Computed values

Hf5TaRu6 (Immm), neutral Ta-on-Hf antisite (site 1 of 3), 24-atom cell / HSE06 hybrid DFT / DOS near E$_F$ (about ±0.4 eV): 0.415 states/eV per atom